Simulation summary

Within GGA-PBE, Fe2Co3Ni3 (P4mm) is found to have a mean density of states in a window of roughly ±0.2 eV centred on EF of 0.766 states/eV per atom, a spin polarization near EF of -54.92 % and a maximum atom-resolved spin moment of 2.682 μ_B.

Within GGA-PBEsol, Ru7Co (Amm2) (-0.5% uniaxial strain along [001]) is found to have a mean density of states in a window of roughly ±0.2 eV centred on EF of 0.946 states/eV per atom, an energy difference ΔE with respect to the unstrained lattice of 0.514 meV per atom and a longitudinal stress in uniaxial tension (+) or compression (−) of -2.427 GPa.

hexagonal PbKAs (P6₃/mmc, no. 194) was studied in MS2, where its mean density of states in a window of roughly ±0.2 eV centred on EF equals 0.590 states/eV per atom.

Within r2SCAN+D3(BJ), rhombohedral PbSn₂Si (R3m, no. 160) (-1% uniaxial strain along [0001]) is found to have a mean density of states in a window of roughly ±0.2 eV centred on EF of 0.086 states/eV per atom.

CrMnP (P4/nmm) was studied in GGA-PBE, where its mean density of states in a window of roughly ±0.2 eV centred on EF equals 0.994 states/eV per atom, its spin polarization near EF equals 17.12 % and its maximum atom-resolved spin moment equals 1.159 μ_B.

trigonal InAg (P3m1, no. 156) (-0.8% uniaxial strain along [0001]) was studied in GGA-PBEsol (remark: doubtful), where its mean density of states in a window of roughly ±0.2 eV centred on EF equals 0.311 states/eV per atom.

BaAlSi (P-6m2) was studied in r2SCAN+D3(BJ), where its mean density of states in a window of roughly ±0.2 eV centred on EF equals 0.461 states/eV per atom and its average vF equals 4.952 10⁵ m/s.

delta′-NbN (P63/mmc) (started as NiAs type) was studied in PW91, where its mean density of states in a window of roughly ±0.2 eV centred on EF equals 0.318 states/eV per atom and its average vF equals 3.999 10⁵ m/s.

hexagonal ordered Ba₀.₅Sr₀.₅TiS₃ (P6̄m2, no. 187) was studied in LDA (remark: doubtful), where its mean density of states in a window of roughly ±0.2 eV centred on EF equals 0.234 states/eV per atom.

Within AM05, hexagonal Au₅Sr (P6/mmm, no. 191) is found to have a mean density of states in a window of roughly ±0.2 eV centred on EF of 0.326 states/eV per atom.

CoNbO4 (Cmmm) (at 15 GPa) was studied in r²SCAN, where its mean density of states in a window of roughly ±0.2 eV centred on EF equals 0.140 states/eV per atom.

Within GGA-PBE, cubic In₃Pd (Pm3̄m, no. 221) (remark: doubtful) is found to have a mean density of states in a window of roughly ±0.2 eV centred on EF of 0.341 states/eV per atom and an average vF of 10.97 10⁵ m/s.